DFT results

- bare W(110) surface, reaction Hf(NEtMe)4 → Hf(NEtMe)3* + NEtMe* (Hf(NEtMe)4 = tetrakis(ethylmethylamido)hafnium) at a full inhibitor layer of aniline (bound by aniline → C6H6N* + ½ H2; 2.7 per nm²), in-plane cell area 1.48 nm², pressure of the gas 10 Pa: transition-state theory on r2SCAN+rVV10 (remark: not checked against measurements; from a constrained structure, not a true saddle; the inhibitors move aside, over an unknown barrier; with estimated vibrations) log10 of the first-order pre-exponential factor for reaction of the adsorbed species in s⁻¹ at 250 °C 9.6, log10 of the forward rate constant from the adsorbed state (s⁻¹) at 250 °C -24.7
- a-HfO$_2$ with a surface OH coverage of 6.7 per nm², reaction C6H15Si* + H2O → C6H16OSi + H* at a full inhibitor layer of butyl(dimethylamino)dimethylsilane (bound by SiMe2(nBu)(NMe2) + H* → SiC6H15* + C2H7N; 2.5 per nm²), simulation cell cross-section 1.19 nm²: rev-vdW-DF2//r2SCAN+rVV10 (remark: r2SCAN+rVV10 missed its lab check on layers' densities and losses; one patch of a glass that a learned potential made; other bonds change too) overall reaction energy, separated reactants to separated products 0.88 eV, reaction energy for desorption of the gaseous product 1.02 eV
- amorphous SiO2 with 4.1 OH per nm², reaction O-H* + Hf(NMe2)4 → O-Hf(NMe2)3* + HNMe2 (Hf(NMe2)4 = tetrakis(dimethylamido)hafnium) at a full inhibitor layer of octylphosphonic acid (bound by OctPO3H2 + OH* → PC8H18O3* + H2O; 4.1 per nm²), less one molecule per cell,, 1.45 nm² cell: r2SCAN+rVV10 (remark: not checked against measurements; one patch of a glass that a learned potential made; the reference layer relaxed to a lower form; the slab has a lower form) ΔE$_{rxn}$ (separated reactants → adsorbed products) -0.85 eV
- TiN(100) (clean surface), reaction C12H28NSi* → CH3* + C11H25NSi* at a full inhibitor layer of (dimethylamino)dimethyl(octyl)silane (bound by SiMe2(nOct)(NMe2) → SiC12H28N* + ½ H2; 1.1 per nm²), simulation cell cross-section 1.78 nm²: transition-state theory on rev-vdW-DF2//r2SCAN+rVV10 (remark: r2SCAN+rVV10 missed its lab check on layers' densities and losses; a higher saddle may lie on the way; faster ways of decomposing weren't searched; the product can fall back, so it assumes a further step that takes 1 s; the products may lie far above their lowest places; the saddle may be that of another motion; with estimated vibrations) log10 of the site-normalised net rate (s⁻¹) at 150 °C, parallel reactions not considered -22.5, log10 of the site-normalised net rate (s⁻¹) at 250 °C, parallel reactions not considered -18.3, log10 of the site-normalised net rate (s⁻¹) at 350 °C, parallel reactions not considered -15.4, log10 of the site-normalised net rate (s⁻¹) at 450 °C, parallel reactions not considered -13.4
- bare Ru(0001) surface, TaCl5 adsorbed on a full inhibitor layer of butanethiol (bound by BuSH → C4H9S* + ½ H2; 5.7 per nm²), simulation cell cross-section 1.57 nm²: transition-state theory on rev-vdW-DF2//r2SCAN+rVV10 (remark: not checked against measurements; with estimated vibrations) lg(k$_{des}$/s⁻¹), molecular desorption, T = 250 °C 12.4